[DFT-r2SCAN] BaPd2S4 (P21/m): energy separation ΔE to the next valence band = 0.07 eV
[DFT-r2SCAN] Sr2P2S6 (P21/c): G = 16.7 GPa, Young's modulus of elasticity = 42.8 GPa, Poisson's ratio = 0.28, crystallographic density D_x = 2.94 g cm⁻³, incompressibility K = 31.7 GPa, universal anisotropy factor A_U = 0.54
[r2SCAN+rVV10] RbAuPo2 (P4/mbm): ΔE_hull = 42 meV/atom, cohesive energy of the solid = 2.83 eV per atom, crystallographic density D_x = 7.94 g cm⁻³, formation enthalpy with spin-orbit coupling = -0.397 eV per atom
[DFT-r2SCAN] IrSiS (P21/c): ⟨V_Bader⟩(Ir) = 20.7 Å3, ⟨V_Bader⟩(Si) = 8.8 Å3, ⟨V_Bader⟩(S) = 18.4 Å3
[DFT-r2SCAN] YScTeO6 (P-31c): B_0 = 150 GPa
[DFT-r2SCAN] Fe3Ni4Zn (Pmmm): shortest Fe–Ni bond length = 2.47 Å, shortest Ni–Zn bond length = 2.51 Å
[DFT-r2SCAN] MgMn6Si6 (P6/mmm): absolute value of the nuclear quadrupole coupling constant of manganese = 53.3 MHz, highest Mn NQR frequency = 15.0 MHz
[DFT-r2SCAN] RuCuAl2 (Cmme): C_abs/V of a small sphere in water (400–700 nm) = 11 μm²/μm³, C_abs/V of a small sphere in water (700–1350 nm) = 6.9 μm²/μm³
[r2SCAN+U] Li3Cu4NiO8 (C2/m): magnetic moment per atom = 0.0 μB per atom
[r2SCAN+rVV10 shifted to the HSE06 gap] Rb3Ac2UTe6 (C2/m): n(0) = 2.30, high-frequency dielectric constant = 5.30, 589 nm refractive index = 2.33, zero-frequency electronic birefringence Δn(0) = 0.139, birefringence (λ = 589 nm) = 0.048, E_onset (direct absorption, α = 1/μm) = 1.64 eV
[DFT-r2SCAN] Mg3Au4In (P4/mmm): main component V_zz of the EFG tensor at In = 0.72 ×10²¹ V/m², EFG asymmetry (In) = 0.00, absolute value of the nuclear quadrupole coupling constant of indium = 13.3 MHz, highest In NQR frequency = 2.22 MHz
[DFT-r2SCAN] YScRuSi2 (I-4m2): maximum ρλ over the transport axes = 21.9 ×10⁻¹⁶ Ω m²
[DFT-r2SCAN] NiPd8Cu2 (C2/m): calculated electronic band gap = 0.0 eV
[DFT-r2SCAN] Ag2TeS3 (Cmc21): r2SCAN-calculated gap in the absence of spin-orbit effects = 1.66 eV
[DFT-r2SCAN] ScPt2B (P6222): absolute value of the nuclear quadrupole coupling constant of boron = 1.17 MHz, highest B NQR frequency = 0.587 MHz
[DFT-HSE06] Mg6PdO8 (Fm-3m): calculated direct gap E_g^dir = 4.01 eV, calculated band gap with SOC = 3.90 eV
[DFT-r2SCAN] Pt2NiIn (P4/mmm): orbital-resolved DOS at E_F for Pt 5d (eV⁻¹ per Pt atom) = 0.35, orbital-resolved DOS at E_F for Ni 3d (eV⁻¹ per Ni atom) = 0.93, orbital-resolved DOS at E_F for In 5s (eV⁻¹ per In atom) = 0.13, orbital-resolved DOS at E_F for In 5p (eV⁻¹ per In atom) = 0.14
[r2SCAN+U] Ca2FeO4 (Pbam): average Bader charge of Ca = 1.56 e, average Bader charge of Fe = 1.93 e, average Bader charge of O = -1.26 e
[r2SCAN+rVV10] Cs3Tl3SrI8 (R-3m): ⟨V_Bader⟩(Cs) = 41.0 Å3, ⟨V_Bader⟩(Tl) = 34.6 Å3, ⟨V_Bader⟩(Sr) = 20.8 Å3, ⟨V_Bader⟩(I) = 56.4 Å3
[DFT-r2SCAN] Y2In3Sn (Pmm2): ħω_p (intraband, unscreened) = 3.99 eV, minimum unscreened plasma energy over polarizations = 3.24 eV, lowest-energy plasmon = 13.05 eV, Q_LSP (−ε′/ε″) at 633 nm = 0.36, solar absorptivity of the opaque material = 35 %, visible light transmittance of a 10 nm film = 19 %
[DFT-r2SCAN] BaZnGa2 (R-3m): Ga 4p electron count per atom (filled states) = 2.7, mean energy of the filled gallium 4p states measured from the Fermi level = -2.47 eV
[DFT-r2SCAN] LaMg2AuGa (I4mm): reflectivity at 450 nm = 58 %, reflectivity at 550 nm = 62 %, reflectivity at 633 nm = 64 %, reflectivity at 650 nm = 63 %
[DFT-HSE06] Mg2SnVO6 (P1): calculated electronic band gap = 2.7 eV
[DFT-r2SCAN] Sr2MgTeO6 (C2/m): absolute value of the nuclear quadrupole coupling constant of magnesium = 0.523 MHz, highest Mg NQR frequency = 0.153 MHz, main component V_zz of the EFG tensor at Te = 0.33 ×10²¹ V/m², EFG asymmetry (Te) = 0.57